DFT results

We ran DFT (r2SCAN) on HfCrAl6 in P4/mmm and found that its mean atomic volume is 15.9 Å³/atom.